compound	symmetry	functional	remark	result
Li2BaSiS4	I-42m	PBEsol	-	lowest Γ-point phonon frequency excluding acoustic modes (imaginary reported as negative) 92.55 cm⁻¹; orientationally averaged electronic relative permittivity ε$_{r}$,∞ 4.818; long-wavelength index of refraction (isotropic average) 2.195; Δn (n$_{e}$ − n$_{o}$) 0.018
trigonal Al$_{2}$InN$_{6}$Sc$_{3}$	P$\bar{3}$m1	PBEsol	-	theoretical band gap 1.06 eV
orthorhombic In$_{4}$Sb$_{3}$Se	Pmm2	r2SCAN+SOC	-	DOS within ~0.2 eV of E$_{F}$ 0.418 states/eV per atom
rhombohedral Ga$_{2}$HfMgO$_{6}$	R3	r2SCAN+D3(BJ)	-	formation energy per atom -2.75 eV/atom
orthorhombic MgNOY	Pmc2$_{1}$	vdW-DF3-opt2	-	electron effective mass m* 0.30 m_0
hexagonal BaO$_{4}$Sr$_{3}$	P6$_{3}$/mmc	r2SCAN	-	volume 18.0 Å^3/atom
orthorhombic SrWO$_{4}$ (strontium tungstate)	Cmc2$_{1}$	PBEsol	doubtful	relative total energy (I41/a phase taken as zero) 71.43 meV/atom
tetragonal EuGa$_{3}$La$_{2}$	P4/mmm	r2SCAN	without LO-TO splitting	top zone-centre optical mode 125 cm⁻¹